DFT results

crystal  symmetry  system  method  remark  result
TiSiCO6  P2  -  LAK  -  electron effective mass 2.86 m_e
ordered GeS0.25Se0.25Te0.5(010) surface  Cm  d_slab = 6.0 Å  GGA-PBEsol  -  mean distance to the nearest neighbour 2.523 Å; distance between the film's outermost nuclei 4.127 Å; shortest distance between two atoms 2.217 Å
ordered ZnS0.5Se0.5(11-20) surface  R3m  d_slab = 3.9 Å  GGA-PBE  doubtful: it includes the strain energy of another functional's geometry  surface energy 0.25 J/m2
Ti  -  (0001) film, about 12 Å thick, with Al for the outermost Ti  vdW-DF-cx  -  work function 4.60 eV
ordered SnMoS3.5Se0.5  P3m1  Re incorporated on the Mo sublattice (site 1 of 2), 25% Re doping  PBE+D3(BJ)  -  lattice constant a 3.383 Å; lattice constant c 23.99 Å; mean distance from the doped site to its 6 nearest neighbours 2.415 Å; change in volume per atom 0.258 %
aluminum oxide (Al2O3)  R-3  neutral O vacancy, 40-atom cell, O-rich growth conditions  GGA-PBEsol  -  formation energy 6.81 eV
Ti3Al  P63/mmc  Si substituting for Al, 1 in 6  GGA-PBEsol  -  substitution energy -0.92 eV
ZnSn5O6  Pmm2  freestanding sheet, 2-layer  PBE+D3(BJ)  doubtful  ionization potential 4.11 eV
MoTiC  P3m1  -  GGA-PBEsol  without LO-TO splitting  highest zone-center phonon 674 cm-1
Ga2InAl3As6  P1  -  HSEsol  -  calculated band gap 1.46 eV
GaBAsSb  R3m  (11-20) surface, 7.7 Å film  HSE06@PBE  -  calculated smallest direct gap 1.575 eV
sodium tetrathiostannate (Na4SnS4)  P-421c  -  PET-OMAD-S (machine-learned potential)  -  formation energy -0.98 eV/atom